GGA-PBEsol run on hexagonal boron nitride, oxygen atom occupying a nitrogen lattice site adjacent to the boron vacancy, C2-symmetric configuration, charge -2, at the experimental lattice finished: mean distance from O to 2 B neighbours (for the defect's O) = 1.379 Å